{"compound": "Li3SiSe4", "space_group": "P-1", "method": "HSE06", "computed band gap [eV]": 2.98}
{"compound": "Ca2ZrO4", "space_group": "Pbca", "system": "(010) facet", "method": "r2SCAN", "surface energy σ [J m-2]": 1.14}